Computed values

Q: What does r2SCAN meta-GGA give for MgLaY [Cmcm]?
A: The electron-phonon resistivity at 300 K is 97.9 μΩ-cm.

Q: What does r2SCAN meta-GGA give for Ti2RhAl3 [P3m1]?
A: The electron-phonon resistivity at 300 K is 38.9 μΩ-cm.

Q: What does DFT (PBEsol) give for Au4 Pd1 Sc1 [C2/m]?
A: The electron-phonon resistivity at 300 K is 15.4 μΩ-cm.

Q: What does r2SCAN meta-GGA give for Ag1 Ba1 Si1 Zn2 [I4mm]?
A: The electron-phonon resistivity at 300 K is 34.3 μΩ-cm.

Task: estimate the DFT (PBEsol) result for Al3 Pd1 Ru2 [Cmmm].
Answer: electron-phonon resistivity at 300 K 4.6 μΩ-cm

Q: What does r2SCAN meta-GGA give for Rh5 Sn1 [R32]?
A: The electron-phonon resistivity at 300 K is 73.1 μΩ-cm.

Q: What does DFT (PBEsol) give for Mo2 Ta1 W1 [C2/m]?
A: The electron-phonon resistivity at 300 K is 4.3 μΩ-cm.

Q: What does DFT (PBEsol) give for Rh1 Ru6 Ti1 [Fm-3m]?
A: The electron-phonon resistivity at 300 K is 11.3 μΩ-cm.

Q: What does DFT (PBEsol) give for C1 Sb1 Zr2 [R-3m]?
A: The electron-phonon resistivity at 300 K is 31.0 μΩ-cm.

Task: estimate the DFT (PBEsol) result for Mo1 Pt1 [P-6m2].
Answer: electron-phonon resistivity at 300 K 10.2 μΩ-cm

Q: What does DFT (PBEsol) give for ordered Hf0.5Zr0.5Ni2Al [P-6m2]?
A: The electron-phonon resistivity at 300 K is 20.8 μΩ-cm.

Task: estimate the DFT (PBEsol) result for Mg1 Pt1 Sc1 [Cmcm].
Answer: electron-phonon resistivity at 300 K 21.8 μΩ-cm

Q: What does DFT (PBEsol) give for Ag3 Ca2 [Immm]?
A: The electron-phonon resistivity at 300 K is 10.9 μΩ-cm.

Q: What does DFT (PBEsol) give for Nb3 Ta4 W1 [P4/mmm]?
A: The electron-phonon resistivity at 300 K is 15.0 μΩ-cm.

Task: estimate the r2SCAN meta-GGA result for As2 Mo1 Ta1 [Imm2] (+2% biaxial strain parallel to (100)).
Answer: electron-phonon resistivity at 300 K 30.2 μΩ-cm

Q: What does r2SCAN meta-GGA give for MgAu2Al [Fm-3m]?
A: The electron-phonon resistivity at 300 K is 10.2 μΩ-cm.

Task: estimate the DFT (PBEsol) result for Cu1 Hf1 Pd1 Rh1 [Pmmm].
Answer: electron-phonon resistivity at 300 K 16.6 μΩ-cm

Task: estimate the DFT (PBEsol) result for VWC [P31m].
Answer: electron-phonon resistivity at 300 K 32.4 μΩ-cm

Task: estimate the DFT (PBEsol) result for Ag1 Cu2 Nb1 [P4/mmm] (remark: doubtful).
Answer: electron-phonon resistivity at 300 K 21.6 μΩ-cm

Q: What does DFT (PBEsol) give for Ta2 Ti1 W1 [Fm-3m]?
A: The electron-phonon resistivity at 300 K is 18.4 μΩ-cm.

Q: What does DFT (PBEsol) give for ordered ZrW0.5Mo0.5 [P4mm]?
A: The electron-phonon resistivity at 300 K is 20.8 μΩ-cm.

Q: What does DFT (PBEsol) give for Cu1 Pd1 V6 [Pm-3] (remark: doubtful)?
A: The electron-phonon resistivity at 300 K is 158.9 μΩ-cm.

Task: estimate the DFT (PBEsol) result for ordered Mg0.5Zn0.5Lu [Fm-3m].
Answer: electron-phonon resistivity at 300 K 46.6 μΩ-cm

Task: estimate the r2SCAN meta-GGA result for Au1 Ti1 Zn4 [P6/mmm] (constrained to the ZrAuZn4 lattice).
Answer: electron-phonon resistivity at 300 K 31.7 μΩ-cm

Q: What does r2SCAN meta-GGA give for In1 Pt1 Rh1 Ti1 [I-4m2]?
A: The electron-phonon resistivity at 300 K is 23.0 μΩ-cm.

Q: What does DFT (PBEsol) give for ordered W0.25Mo0.75C [Pmm2]?
A: The electron-phonon resistivity at 300 K is 8.4 μΩ-cm.

Q: What does r2SCAN meta-GGA give for Ti3NbC4 [R-3m]?
A: The electron-phonon resistivity at 300 K is 21.4 μΩ-cm.

Q: What does DFT (PBEsol) give for Sb1 Sc2 Te1 [R3m]?
A: The electron-phonon resistivity at 300 K is 46.9 μΩ-cm.

Q: What does DFT (PBEsol) give for In4 Rh3 [R-3m]?
A: The electron-phonon resistivity at 300 K is 11.6 μΩ-cm.

Q: What does DFT (PBEsol) give for Zr2CuSb3 [P-4m2]?
A: The electron-phonon resistivity at 300 K is 43.2 μΩ-cm.

Task: estimate the DFT (PBEsol) result for Mo2 Nb2 Ru1 [I4/mmm].
Answer: electron-phonon resistivity at 300 K 31.7 μΩ-cm

Q: What does DFT (PBEsol) give for Co3 Ru3 Ta1 W1 [P4mm]?
A: The electron-phonon resistivity at 300 K is 16.3 μΩ-cm.